[r2SCAN+rVV10] hexagonal NbAu₂(101̄0)/cubic ZrO₂(111) junction: shortest distance across = 2.05 Å, interface dipole = 0.429 eV
[r2SCAN with HSE06 band edges] a-HfO₂ covered by Ni₃Ti (remark: a learned potential made the glass; doubtful): hole barrier = 3.78 eV
[r2SCAN+rVV10 with HSE06 band edges] rhombohedral Sb(0001)/orthorhombic Sb₂S₃(100) contact (remark: this method failed a lab check: a barrier's change between two metals on one substrate): electron barrier = 0.563 eV, hole barrier = 1.22 eV
[r2SCAN+rVV10] tetragonal MoO₂(100)/rhombohedral InBO₃(101̄1) junction (remark: this method failed a lab check: work of separation): work of separation = 0.699 J/m²
[r2SCAN with HSE06 band edges] a-ZrO₂ covered by Ga₃Be (remark: a learned potential made the glass; doubtful): hole barrier = 3.98 eV
[r2SCAN+rVV10] Pm-3n V3Ge(110) on P63/mmc Zn(0001), fit 2: work of separation = 3.44 J/m², shortest distance across = 2.56 Å, contact potential = -0.401 eV
[r2SCAN+rVV10 with HSE06 band edges] 4H-CdBr₂(0001) [4H polytype] covered by scheelite HfGeO₄(112), coincidence cell 2: valence offset (film less substrate) = -1.05 eV, conduction offset (film less substrate) = 1.31 eV
[r2SCAN] ZrRhGa [P-62m], (30-32) surface: work function = 4.1 eV
[r2SCAN+rVV10] PtS₂/In2Se3-tet vdW heterojunction: binding energy = 13.1 meV/Å², spacing = 3.42 Å, interface dipole = 0.0748 eV
[r2SCAN+rVV10] orthorhombic OsP₂(101)/NaCl-type LiI(100) junction: work of separation = 0.513 J/m², shortest distance across = 2.65 Å, interface dipole = 1.20 eV
[r2SCAN+rVV10 with HSE06 band edges] hexagonal Co(0001)/rhombohedral CdCN₂(011̄2) contact (remark: this method failed a lab check: a barrier's change between two metals on one substrate): electron barrier = 1.67 eV, hole barrier = 1.93 eV
[r2SCAN+rVV10 with HSE06 band edges] R3m InSe(0001) on P-6c2 BaTiSi3O9(0001): valence offset (film less substrate) = 2.48 eV, conduction offset (film less substrate) = -1.47 eV
[r2SCAN+rVV10] Pm-3m TiRu(110) on C2/c Ta6S(10-1): work of separation = 4.11 J/m², shortest distance across = 2.37 Å, contact potential = 0.762 eV
[r2SCAN+rVV10] Fm-3m Au(100) on I4/mmm K2UO4(001) (remark: this method failed a lab check: work of separation): work of separation = 0.435 J/m²
[r2SCAN] Bi contact to InP(001): interface energy = 0.568 J/m²
[r2SCAN+rVV10] ζ-Fe2N-type W₂C(010)/hexagonal Mg(0001) junction, coincidence cell 2: work of separation = 2.98 J/m², shortest distance across = 2.16 Å
[HSE06] rhombohedral AlGeTe₃ [R3̄]: theoretical least direct gap = 1.83 eV, theoretical band gap with spin-orbit coupling = 1.48 eV
[r2SCAN] hexagonal Hf₂Sn [P6₃/mmc]: density = 12.35 g/cm³, energy above competing phases = 65 meV/atom, cohesive energy = 5.65 eV/atom, states at Fermi level = 0.30 per eV per atom
[r2SCAN+rVV10 with HSE06 band edges] tetragonal CuGaS₂(110) covered by hexagonal BN(0001), coincidence cell 2: valence offset (film less substrate) = -0.564 eV, conduction offset (film less substrate) = 2.77 eV
[r2SCAN+rVV10] bilayer Mg2Al2Te5 (remark: this method failed a lab check: work of separation): work of separation = 0.229 J/m²
[r2SCAN+rVV10] P63/mmc Ti2AlN(0001) on P212121 BaSiO3(001): shortest distance across = 2.06 Å, interface dipole = 3.79 eV
[r2SCAN+rVV10] P-3m1 AgScSe2(0001) on F-43m GaAs(111)B: work of separation = 1.02 J/m², shortest distance across = 2.46 Å, interface dipole = -1.88 eV
[r2SCAN+rVV10 with HSE06 band edges] I-43d Bi4Si3O12(110) on Pa-3 PtP2(110): valence offset (film less substrate) = -1.90 eV, conduction offset (film less substrate) = 1.18 eV
[r2SCAN+rVV10 with HSE06 band edges] tetragonal AlInAs₂(112) [zincblende (110)] covered by cubic Gd₃Ga₅O₁₂(110) (remark: 4f levels left out): valence offset (film less substrate) = -2.41 eV, conduction offset (film less substrate) = 1.39 eV
[r2SCAN+rVV10 with HSE06 band edges] cubic ScPd₃(110)/orthorhombic PrScO₃(100) contact (remark: this method failed a lab check: a barrier's change between two metals on one substrate; 4f levels left out): electron barrier = 2.47 eV, hole barrier = 3.60 eV
[r2SCAN+rVV10] Fm-3m Au(111) on I4/m XeIF7(112) (remark: this method failed a lab check: work of separation): work of separation = 0.326 J/m²
[r2SCAN+rVV10 with HSE06 band edges] rhombohedral KYS₂(0001) covered by tetragonal BaTiO₃(100), coincidence cell 3: valence offset (film less substrate) = -2.48 eV, conduction offset (film less substrate) = -2.45 eV
[r2SCAN+rVV10] P63/mmc Re(0001) on R-3c Al2O3(0001): shortest distance across = 2.47 Å, interface dipole = 1.94 eV
[r2SCAN+rVV10 with HSE06 band edges] P-4m2 CdZnTe2(100) [zincblende (110)] on Pnma NdRhO3(100) (remark: 4f levels left out): valence offset (film less substrate) = 0.430 eV, conduction offset (film less substrate) = -0.303 eV
[r2SCAN+rVV10 with HSE06 band edges] monoclinic Sr₂B₂O₅(101) covered by trigonal SiO₂(101̄0): valence offset (film less substrate) = -1.26 eV, conduction offset (film less substrate) = 0.436 eV
[HSE06 with r2SCAN's spin-orbit shift] TeO2 on In2Se3-oct: theoretical lower sheet's gap = 1.50 eV, theoretical upper sheet's gap = 3.67 eV
[r2SCAN] a-Si₀.₆Zr₀.₄O₂/GaN stack (remark: a learned potential made the glass): insulator density = 3.21 g/cm³, insulator's optical permittivity = 2.84